compound & symmetry & case & method & remark & result \\
\hline
Tm$_3$Os & #62 & - & r2SCAN meta-GGA & - & clean-limit coherence length (r2SCAN) 1510 nm; clean-limit London penetration depth (r2SCAN) 113 nm; electron–phonon coupling constant times mean square phonon energy in r2SCAN 43 meV²; ω$_{log}$ (r2SCAN) 8.8 meV \\
Ba3Ga3TaSi2O14 & P321 & (10-10) surface & r2SCAN meta-GGA & - & E$_{vac}$ − E$_{VBM}$ 5.7 eV \\
calcium hafnate & #63 & - & r2SCAN meta-GGA & - & total magnetic moment per atom 0.0 Bohr magnetons per atom \\
beta-Sr2SiO4 & P21/c & - & Boltzmann equation in r2SCAN & - & wave-like tunneling fraction of the lattice thermal conductivity at 300 K from the Boltzmann transport equation with r2SCAN 23.87 %; r2SCAN Boltzmann-transport lattice thermal conductivity anisotropy (highest/lowest direction) at 300 K 1.54; r2SCAN BTE phonon thermal conductivity κ$_{ph}$ in the direction of poorest heat conduction at 300 K 1.48 W/m·K; mean relative phonon linewidth at 300 K (r2SCAN) 3.2 %; isotropic average of the lattice thermal conductivity tensor at 300 K (Boltzmann transport, r2SCAN meta-GGA) 1.81 W/m·K \\
V4GaC3 & P63/mmc & - & r2SCAN meta-GGA & - & formation enthalpy -0.6 eV/atom \\
calcium nitride chloride & #166 & temperature: 300, grain: 20 & DFT (PBEsol) & - & lattice thermal conductivity along the most conductive direction at 300 K from the Boltzmann transport equation with PBEsol 7.99 W/m·K; average lattice thermal conductivity of the isotopically pure crystal at 300 K (BTE, PBEsol) 6.76 W/m·K; four-phonon scattering fraction for heat-carrying phonons at 300 K (BTE, PBEsol) 11.9 %; MFP above which phonons contribute half of κ$_L$ at 300 K from the Boltzmann transport equation with PBEsol 12.5 nm; a-axis lattice thermal conductivity at 300 K (BTE, PBEsol) 7.99 W/m·K; lattice thermal conductivity along the b axis at 300 K from the Boltzmann transport equation with PBEsol 7.99 W/m·K \\
AgPSe & #62 & - & r2SCAN+rVV10 & - & total magnetic moment per atom 0.0 Bohr magnetons per atom \\
ScTi$_2$N & #65 & - & r2SCAN meta-GGA & - & bulk modulus K 126 GPa \\
Mg$_3$ZnS$_4$ & #215 & temperature: 600 & Boltzmann equation in r2SCAN & - & isotropic average of the lattice thermal conductivity tensor at 600 K (Boltzmann transport, r2SCAN meta-GGA) 7.98 W/m·K; r2SCAN BTE phonon thermal conductivity κ$_{ph}$ in the direction of poorest heat conduction at 600 K 7.98 W/m·K; r2SCAN Boltzmann-transport lattice thermal conductivity anisotropy (highest/lowest direction) at 600 K 1.00; average phonon linewidth-to-frequency ratio at 600 K from the Boltzmann transport equation with r2SCAN 2.08 % \\
half-Heusler ScPtSb & #216 & - & r2SCAN meta-GGA & - & mean atomic volume 21 Å³ per atom \\
AgZnGaTe$_3$ & #81 & - & r2SCAN meta-GGA & - & ε$_{elec}$ from r2SCAN 9.46 \\
La3HgO & Pm-3m & - & r2SCAN meta-GGA & - & mean atomic volume 26 Å³ per atom \\
Sr$_2$Fe(CN)$_2$ & #72 & - & r2SCAN meta-GGA & - & bulk modulus K 104 GPa \\
Zr$_3$GaC$_2$ & #194 & (10-10)-oriented surface & r2SCAN meta-GGA & - & specific surface energy 1.9 J m⁻² \\
CsZnAuSe$_2$ & #67 & (201)-oriented surface & r2SCAN meta-GGA & - & specific surface energy 0.3 J m⁻² \\
NdPd4As2 & P42/mnm & - & r2SCAN, for the best-conducting or the mean polarisation & above a zero of ε1 at 2.93 eV that is too damped to count & ħω_p of the lowest plasmon (most conductive polarisation or polarisation average) 14.00 eV \\
Ga$_2$GeO$_4$F$_2$ & #62 & - & HSE06 hybrid DFT & - & calculated bandgap energy 5.1 eV \\
SrZn$_2$As$_2$ & #164 & - & DD-RSH-CAM with spin-orbit coupling & - & calculated difference between the lowest direct and fundamental band gaps (E$_{dir}$ − E$_g$) in DD-RSH-CAM 0.05 eV \\
Pr$_2$Er$_3$Se$_6$ & #12 & (131)-oriented surface & r2SCAN+rVV10 & - & work function Φ 2.9 eV \\
ZnGa2GeN4 & I-42m & - & TASK & - & calculated smallest vertical gap minus fundamental gap at the TASK level 0.00 eV \\
ScTa$_3$O$_9$ & #11 & (10-2)-oriented surface & r2SCAN meta-GGA & - & E$_{vac}$ − E$_{VBM}$ 7.2 eV \\
RuSn4 & Ccce & - & DFT (PBEsol) & - & crystallographic density D$_x$ 8.41 g/cm3; energy above the convex hull of competing phases 62 meV per atom; density of states at the Fermi level 0.56 per eV per atom \\
Li2BaGeTe4 & I-42m & (110) surface & r2SCAN meta-GGA & - & specific surface energy 0.3 J m⁻² \\
Zr2Pd2Au & Cmcm & - & r2SCAN, from the optical spectrum & - & plasma frequency of the conduction electrons 3.38 eV \\